DFT results

Q: What does GW (G0W0 from r2SCAN) give for Ge3SeTe2 in Immm?
A: The calculated smallest direct gap is 0.185 eV.

Task: estimate the HSE06 result for BaCoSe2O8 in R-3 (spins parallel).
Answer: magnetic moment 0.25 μB per atom

Q: What does evGW0@r2SCAN give for CuSr2O2I in R-3m (biaxially strained by -1.6% in the (0001) plane)?
A: The calculated smallest direct gap is 4.168 eV.

Q: What does r2SCAN give for GaIrCa2O6 in C2/m?
A: The largest spin moment on one atom is 1.114 μB.

Q: What does HISS give for Ni4Pd3Mn in I4/mmm?
A: The density of states within about 0.2 eV of the Fermi level is 0.251 states/eV per atom, the spin polarisation near the Fermi level is -10.59 % and the largest spin moment on one atom is 4.474 μB.

Q: What does rVV10 give for CH3SiNO in Pnma (at 4 GPa)?
A: The volume is 10.0 Å³ per atom.

Q: What does r2SCAN give for SnLa3N2 in I4/mmm?
A: The calculated band gap is 0.00 eV.

Task: estimate the HSE06 result for GaMnCuS3 in P1 (parallel magnetic moments).
Answer: calculated band gap 1.78 eV

Q: What does r2SCAN give for Sr2CdPBi in P4/mmm?
A: The density is 5.248 g/cm³, the mean distance to the nearest neighbour is 2.907 Å, the lattice constant a is 5.850 Å, the lattice constant c is 4.878 Å and the mean distance from the Cd site to its 2 nearest neighbours is 2.439 Å.

Task: estimate the r2SCAN result for BiScO4 in Cmmm.
Answer: formation energy -2.17 eV per atom

Task: estimate the HSE06 result for In3Al2Sb3As2 in Cm (at 0.5 GPa).
Answer: lattice constant a 14.51 Å, lattice constant b 4.372 Å, lattice constant c 10.66 Å, density 5.150 g/cm³, mean distance to the nearest neighbour 2.580 Å and shortest distance from As to its first shell of neighbours 2.458 Å

Q: What does PBEsol give for Hg3Cd3SSe5 in Cm?
A: The volume is 27.9 Å³ per atom.